Calculated properties

BEEF-vdW, on RPBE's structures predicts that Zr2NbC3(010) (Pnma) (slab: large) has an E_ads of CO (BEEF-vdW) of -0.981 eV.